Within r²SCAN, a calcium-on-aluminum substitution in hexagonal Ti2AlN (space group P6_3/mmc) is found to have a Ca site moment, m(Ca) of 0 Bohr magnetons, a trace of the relaxation volume tensor of 11.6 Å³, a shortest calcium-titanium distance of 2.90 Å and a shortest calcium-aluminum distance of 3.04 Å.